compound  symmetry  case  functional  result  experiment
orthorhombic Cs2SbICl5  Cmmm, orthorhombic  -  HSEsol  heat of formation -1.39 eV/atom  -
orthorhombic Ag2VO4  Imma, orthorhombic  -  r2SCAN  heat of formation -1.35 eV/atom  -
CsAlI4  P21/c  -  HSEsol  atomic volume 44.6 Å3/atom  -
orthorhombic Ba2AsF  Pmmn, orthorhombic  -  the RPA on formation and cohesion (on PBEsol's orbitals)  atomisation energy per atom within the random phase approximation (RPA) 4.01 eV/atom  -
V6O13  C2/m  -  r2SCAN  calculated electronic band gap 0.00 eV  V6O13 (phase not stated): band gap 0.12 eV (100 K, insulating phase, approximate, angle-integrated photoemission gap, soft X-ray photoemission)
LiHCO3·H2O  Pc  -  r2SCAN+rVV10  density 1.93 g/cm^3; signed distance to the hull of all other phases (positive above) 14 meV per atom; cohesive energy per atom 4.53 eV/atom  -
hexagonal LiBH4  P63mc  -  DD-RSH-CAM  calculated electronic band gap 10.65 eV  -
monoclinic Mn2CrI6  P2_1/c, monoclinic  element: Cr  r2SCAN+U+V  average Hubbard interaction ⟨U⟩ by the linear-response (LR) method at the r2SCAN level 5.07 eV; average metal–ligand intersite Hubbard V from linear response (r2SCAN) 0.03 eV  -